When a Ga atom (bonded to 4 O; 2.65 Å from the defect) at interstitial H (charge -1; as H on metal; nearest metals Zn at 1.8 Å, In at 1.9 Å, Ga at 2.6 Å, Zn at 2.7 Å and Ga at 3.4 Å) in amorphous InGaZnO4 of low density (5.53 g/cm³) is calculated with r²SCAN (remark: such values missed their lab check; a learned potential made the glass; usually not the lowest form at this charge), the ⁷¹Ga C_Q is -23.0 MHz and the EFG asymmetry parameter η is 0.54.